Simulation summary

reaction Co(iPr-amd)* → Co(CH3CH(CH2)NC(CH3)NCH(CH3)CH3)* + H* on Al/Co-terminated CoAl(110), iPr-amd: N,N'-diisopropylacetamidinate by harmonic transition-state theory on rev-vdW-DF2 (remark: this method missed its lab check on barriers; the program warned about an electronic state) -> log10 of the forward rate constant in s⁻¹ (200 °C) 7.0, log10 of the forward rate constant in s⁻¹ (300 °C) 8.3, log10 of the forward rate constant in s⁻¹ (400 °C) 9.2, log10 of the backward rate constant in s⁻¹ (300 °C, per site at unit coverages) 4.7
formation of surface-bound AlCl₂ and acac fragments from Al(acac)Cl₂ adsorbed on the Al/Sc-terminated (111) facet of Al₃Sc, acac: acetylacetonate by harmonic transition-state theory on optB88-vdW//rev-vdW-DF2 (remark: the same calculation in rev-vdW-DF2 missed its lab check on barriers) -> log10 of the forward rate constant in s⁻¹ (200 °C) 6.0, log10 of the forward rate constant in s⁻¹ (300 °C) 7.4, log10 of the forward rate constant in s⁻¹ (400 °C) 8.4, log10 of the backward rate constant in s⁻¹ (300 °C, per site at unit coverages) 10.0, log10 of the reaction probability per collision from the gas (300 °C) 0.0
reaction CN* → C* + N* on Al/Ni-terminated NiAl(110) precovered with 10.7 O per nm², 0.94 nm² surface supercell by harmonic transition-state theory on optB88-vdW//rev-vdW-DF2 (remark: the same calculation in rev-vdW-DF2 missed its lab check on clean surfaces' barriers; the surface itself rearranges) -> log10 of the forward rate constant in s⁻¹ (200 °C) -6.7, log10 of the forward rate constant in s⁻¹ (300 °C) -3.4, log10 of the forward rate constant in s⁻¹ (400 °C) -1.0, log10 of the backward rate constant in s⁻¹ (300 °C, per site at unit coverages) -4.6
the reaction SiH3SiH2SiH2* → SiH3SiH2* + SiH2* on Si/Ti-terminated C54-TiSi2(131) (axes a < b < c) by harmonic transition-state theory on rev-vdW-DF2 (remark: this method missed its lab check on barriers; a bond is so stretched that an adsorbate may be little more than its pieces; the barrier may be too low, as DFT didn't follow the whole path) -> log10 of the forward rate constant in s⁻¹ (200 °C) 5.2, log10 of the forward rate constant in s⁻¹ (300 °C) 6.6, log10 of the forward rate constant in s⁻¹ (400 °C) 7.6
the reaction Zn(N(CH3)2)* → Zn* + N(CH3)2* on W(110) by harmonic transition-state theory on optB88-vdW//rev-vdW-DF2 (remark: the same calculation in rev-vdW-DF2 missed its lab check on barriers) -> log10 of the forward rate constant in s⁻¹ (200 °C) 12.6, log10 of the forward rate constant in s⁻¹ (300 °C) 12.7, log10 of the forward rate constant in s⁻¹ (400 °C) 12.8, log10 of the backward rate constant in s⁻¹ (300 °C, per site at unit coverages) 8.5
surface decomposition of Ta(C₂H₅)(CH₃)₃Cl* to Ta(C₂H₄)(CH₃)₃Cl* + H* on the Al termination of Al₃Ta(110) by harmonic transition-state theory on r2SCAN+rVV10//rev-vdW-DF2 (remark: the same calculation in rev-vdW-DF2 missed its lab check on barriers; the barrier may be far too high, as the path may not begin at the reactant's lowest pose; further bonds break past the saddle) -> log10 of the forward rate constant in s⁻¹ (200 °C) 4.1, log10 of the forward rate constant in s⁻¹ (300 °C) 5.6, log10 of the forward rate constant in s⁻¹ (400 °C) 6.7, log10 of the backward rate constant in s⁻¹ (300 °C, per site at unit coverages) 8.0
CH₃C(C)CHCCH₂(ads) → CH₃C(C)CH(ads) + CH₂C(ads) on Ru(0001) by harmonic transition-state theory on RPBE//rev-vdW-DF2 -> log10 of the forward rate constant in s⁻¹ (200 °C) 6.3, log10 of the forward rate constant in s⁻¹ (300 °C) 7.6, log10 of the forward rate constant in s⁻¹ (400 °C) 8.4, log10 of the backward rate constant in s⁻¹ (300 °C, per site at unit coverages) 4.9
detachment of the CCHCHCHCHCH ring from Mo(cyclo[CCHCHCHCHCH])(C₆H₆)* on Mo(321), with the ring and Mo(C₆H₆) both remaining adsorbed by harmonic transition-state theory on r2SCAN+rVV10//rev-vdW-DF2 (remark: the same calculation in rev-vdW-DF2 missed its lab check on barriers; the barrier may be too low, as DFT didn't follow the whole path; the barrier may be far too high, as the path may not begin at the reactant's lowest pose) -> log10 of the forward rate constant in s⁻¹ (200 °C) 4.9, log10 of the forward rate constant in s⁻¹ (300 °C) 6.4, log10 of the forward rate constant in s⁻¹ (400 °C) 7.4, log10 of the backward rate constant in s⁻¹ (300 °C, per site at unit coverages) 4.3
the reaction CHCHCCHCH* → CHCHCCH* + CH* on Co/Si-terminated CoSi2(110) by harmonic transition-state theory on r2SCAN+rVV10//rev-vdW-DF2 (remark: the same calculation in rev-vdW-DF2 missed its lab check on barriers) -> log10 of the forward rate constant in s⁻¹ (200 °C) -6.9, log10 of the forward rate constant in s⁻¹ (300 °C) -3.4, log10 of the forward rate constant in s⁻¹ (400 °C) -1.0, log10 of the backward rate constant in s⁻¹ (300 °C, per site at unit coverages) 2.8
the reaction Ti(NH2)F4* + H* → Ti(NH2)F3* + HF* on N/Ti-terminated TiN(100) by harmonic transition-state theory on optB88-vdW//rev-vdW-DF2 (remark: the same calculation in rev-vdW-DF2 missed its lab check on barriers; a reactant or product has no intact minimum) -> log10 of the forward rate constant in s⁻¹ (200 °C, per site at unit coverages) -6.0, log10 of the forward rate constant in s⁻¹ (300 °C, per site at unit coverages) -2.7, log10 of the forward rate constant in s⁻¹ (400 °C, per site at unit coverages) -0.3
reaction Al(acac)(CH3)* → Al(CH3)* + acac* on Rh(111), acac: acetylacetonate by harmonic transition-state theory on r2SCAN+rVV10//rev-vdW-DF2 (remark: the same calculation in rev-vdW-DF2 missed its lab check on barriers; the slab's lower magnetic state isn't used) -> log10 of the forward rate constant in s⁻¹ (200 °C) -0.6, log10 of the forward rate constant in s⁻¹ (300 °C) 1.9, log10 of the forward rate constant in s⁻¹ (400 °C) 3.7, log10 of the backward rate constant in s⁻¹ (300 °C, per site at unit coverages) 10.4
CHCCHCC* dissociation into CHCC* and CHC* on the Al/Ir-terminated IrAl(110) surface by harmonic transition-state theory on rev-vdW-DF2 (remark: this method missed its lab check on barriers) -> log10 of the forward rate constant in s⁻¹ (200 °C) -9.3, log10 of the forward rate constant in s⁻¹ (300 °C) -5.3, log10 of the forward rate constant in s⁻¹ (400 °C) -2.5, log10 of the backward rate constant in s⁻¹ (300 °C, per site at unit coverages) 3.3
surface decomposition of CH₂NH* to CHNH* + H* on the Si termination of Mo₅Si₃(110) by harmonic transition-state theory on RPBE//rev-vdW-DF2 -> log10 of the forward rate constant in s⁻¹ (200 °C) 2.1, log10 of the forward rate constant in s⁻¹ (300 °C) 4.1, log10 of the forward rate constant in s⁻¹ (400 °C) 5.5, log10 of the backward rate constant in s⁻¹ (300 °C, per site at unit coverages) 4.9, log10 of the reaction probability per collision from the gas (300 °C) -2.7
reaction Al(CH3CH(CH2)CH3)(acac)* → Al(CH3CH(CH2)CH3)* + acac* on Al-terminated θ-CuAl2(001), acac: acetylacetonate by harmonic transition-state theory on rev-vdW-DF2 (remark: this method missed its lab check on barriers; DFT didn't follow the whole path) -> log10 of the forward rate constant in s⁻¹ (200 °C) 3.8, log10 of the forward rate constant in s⁻¹ (300 °C) 5.4, log10 of the forward rate constant in s⁻¹ (400 °C) 6.6
Cl loss from adsorbed SiH₂Cl₂ to give SiH₂Cl* and Cl* on Co/Si-terminated CoSi(100) with 20.5 atoms/nm² of predeposited Co, 1.17 nm² surface supercell by harmonic transition-state theory on optB88-vdW//rev-vdW-DF2 (remark: the same calculation in rev-vdW-DF2 missed its lab check on clean surfaces' barriers; it may split as it lands; the saddle is mainly another motion than the bond's breaking; further bonds break past the saddle) -> log10 of the forward rate constant in s⁻¹ (200 °C) 11.8, log10 of the forward rate constant in s⁻¹ (300 °C) 11.9, log10 of the forward rate constant in s⁻¹ (400 °C) 11.9
surface decomposition of CH₃NCCH₂* to CH₂CNCH₂* + H* on the Al termination of RuAl(100) by harmonic transition-state theory on optB88-vdW//rev-vdW-DF2 (remark: the same calculation in rev-vdW-DF2 missed its lab check on barriers; the barrier may be too low, as DFT didn't follow the whole path) -> log10 of the forward rate constant in s⁻¹ (200 °C) 3.7, log10 of the forward rate constant in s⁻¹ (300 °C) 5.3, log10 of the forward rate constant in s⁻¹ (400 °C) 6.5, log10 of the backward rate constant in s⁻¹ (300 °C, per site at unit coverages) 6.2, log10 of the reaction probability per collision from the gas (300 °C) 0.0
reaction Ni(iPr-amd)2* → Ni(iPr-amd)* + iPr-amd* on Ni/Si-terminated NiSi(111), iPr-amd: N,N'-diisopropylacetamidinate by harmonic transition-state theory on optB88-vdW//rev-vdW-DF2 (remark: the same calculation in rev-vdW-DF2 missed its lab check on barriers; the barrier may be far too high, as the path may not begin at the reactant's lowest pose) -> log10 of the forward rate constant in s⁻¹ (200 °C) 2.5, log10 of the forward rate constant in s⁻¹ (300 °C) 4.1, log10 of the forward rate constant in s⁻¹ (400 °C) 5.3, log10 of the backward rate constant in s⁻¹ (300 °C, per site at unit coverages) -18.0, log10 of the reaction probability per collision from the gas (300 °C) 0.0
the reaction N(CH3)2* → CH3NCH2* + H* on Si-terminated PtSi(011) (axes b < a < c) by harmonic transition-state theory on optB88-vdW//rev-vdW-DF2 (remark: the same calculation in rev-vdW-DF2 missed its lab check on barriers) -> log10 of the forward rate constant in s⁻¹ (200 °C) 4.8, log10 of the forward rate constant in s⁻¹ (300 °C) 6.0, log10 of the forward rate constant in s⁻¹ (400 °C) 6.9, log10 of the backward rate constant in s⁻¹ (300 °C, per site at unit coverages) 6.5
CH₂CCCHCHC + O → CHCCCHCHC + OH reaction with all species adsorbed on Ir(211) by harmonic transition-state theory on RPBE//rev-vdW-DF2 -> log10 of the forward rate constant in s⁻¹ (200 °C, per site at unit coverages) -3.9, log10 of the forward rate constant in s⁻¹ (300 °C, per site at unit coverages) -0.8, log10 of the forward rate constant in s⁻¹ (400 °C, per site at unit coverages) 1.3, log10 of the backward rate constant in s⁻¹ (300 °C, per site at unit coverages) -2.0
surface reaction MoNF(ads) + H(ads) → MoN(ads) + HF(ads) on Mo/N-terminated β-Mo₂N(001) by harmonic transition-state theory on r2SCAN+rVV10//rev-vdW-DF2 (remark: the same calculation in rev-vdW-DF2 missed its lab check on barriers; the saddle is only one stage's, and another may be higher; DFT didn't follow the whole path) -> log10 of the forward rate constant in s⁻¹ (200 °C, per site at unit coverages) -12.2, log10 of the forward rate constant in s⁻¹ (300 °C, per site at unit coverages) -7.7, log10 of the forward rate constant in s⁻¹ (400 °C, per site at unit coverages) -4.5, log10 of the backward rate constant in s⁻¹ (300 °C, per site at unit coverages) 12.4
the reaction cyclo[CH(SiCl2)CHCHCHCH]* → (Cp)* + SiCl2* on Ni-terminated δ-Ni2Si(100) (axes b < a < c) by harmonic transition-state theory on optB88-vdW//rev-vdW-DF2 (remark: the same calculation in rev-vdW-DF2 missed its lab check on barriers) -> log10 of the forward rate constant in s⁻¹ (200 °C) 1.5, log10 of the forward rate constant in s⁻¹ (300 °C) 3.8, log10 of the forward rate constant in s⁻¹ (400 °C) 5.4, log10 of the backward rate constant in s⁻¹ (300 °C, per site at unit coverages) 5.2
surface step SiClI₂(ads) → SiClI(ads) + I(ads) on CsCl-structured RuSi(110) with mixed Ru/Si termination by harmonic transition-state theory on r2SCAN+rVV10//rev-vdW-DF2 (remark: the same calculation in rev-vdW-DF2 missed its lab check on barriers) -> log10 of the forward rate constant in s⁻¹ (200 °C) 7.4, log10 of the forward rate constant in s⁻¹ (300 °C) 8.3, log10 of the forward rate constant in s⁻¹ (400 °C) 8.9, log10 of the backward rate constant in s⁻¹ (300 °C, per site at unit coverages) 8.7
the reaction N2H4* → 2 NH2* on Hf/N-terminated HfN(100) by harmonic transition-state theory on rev-vdW-DF2 (remark: this method missed its lab check on barriers; the program warned about an electronic state) -> log10 of the forward rate constant in s⁻¹ (200 °C) 11.6, log10 of the forward rate constant in s⁻¹ (300 °C) 12.0, log10 of the forward rate constant in s⁻¹ (400 °C) 12.2, log10 of the backward rate constant in s⁻¹ (300 °C, per site at unit coverages) -12.8, log10 of the reaction probability per collision from the gas (300 °C) 0.0
CH₂CH* dissociation to CH₂* + CH* on NiSi₂(111)-Si by harmonic transition-state theory on optB88-vdW//rev-vdW-DF2 (remark: the same calculation in rev-vdW-DF2 missed its lab check on barriers) -> log10 of the forward rate constant in s⁻¹ (200 °C) -8.1, log10 of the forward rate constant in s⁻¹ (300 °C) -4.6, log10 of the forward rate constant in s⁻¹ (400 °C) -2.1, log10 of the backward rate constant in s⁻¹ (300 °C, per site at unit coverages) 4.6